LDA predicts that RhPtCu2Te8 [C2/m] (remark: doubtful: it includes the strain energy of another functional's geometry) has an energy of mixing from PtCuTe4 and RhCuTe4 in the P2/m structure of 2.807 meV/atom.